First-principles data

formula  system  method  remark  result
amorphous In-Zn-O with In:Zn = 1:2  O atom (bonded to 1 In and 2 Zn; 3.73 Å from the defect) at interstitial H (charge -1; as a hydroxyl; nearest metals Zn at 2.3 Å, In at 2.4 Å, Zn at 2.5 Å, Zn at 2.6 Å and In at 3.1 Å)  r²SCAN  such values missed their lab check; a learned potential made the glass; it may ionize in a larger cell; metals trap two of the electrons, and in HSE06 such forms are almost never as stable as charge +1; includes a lasting rearrangement of the glass  oxygen-17 quadrupolar coupling C_Q 4.55 MHz; η (EFG) 0.37
amorphous 10:1:1 indium-gallium-zinc oxide  O atom (bonded to 1 In, 1 Ga and 1 Zn; to 2 In and 1 Ga without the defect; 2.85 Å from the defect) at interstitial H (charge -1; as a hydroxyl; nearest metals Ga at 2.5 Å, In at 2.7 Å, In at 2.9 Å, In at 2.9 Å and In at 2.9 Å)  r²SCAN  such values missed their lab check; a learned potential made the glass; metals trap two of the electrons, and in HSE06 such forms are almost never as stable as charge +1  oxygen-17 quadrupolar coupling C_Q -4.62 MHz; η (EFG) 0.51
amorphous In-Ga-Zn oxide (In:Ga:Zn = 3:1:1)  O atom (bonded to 1 In and 2 Ga; 3.69 Å from the defect) at interstitial H (charge +1; as a hydroxyl; nearest metals Zn at 2.4 Å, Zn at 2.4 Å, In at 2.7 Å, In at 2.9 Å and Ga at 3.0 Å)  LAK on r2SCAN geometries  such values missed their lab check; a learned potential made the glass  oxygen-17 quadrupolar coupling C_Q 5.13 MHz
amorphous 1:4:1 indium-gallium-zinc oxide  O atom (bonded to 3 Ga; 2.74 Å from the defect) at an O vacancy (charge 0; the missing O was bonded to 1 In and 2 Ga; nearest metals In at 1.2 Å, Ga at 1.6 Å, Ga at 3.2 Å, Ga at 3.3 Å and Ga at 3.4 Å)  LAK on r2SCAN geometries  such values missed their lab check; a learned potential made the glass; includes a lasting rearrangement of the glass  oxygen-17 quadrupolar coupling C_Q 5.50 MHz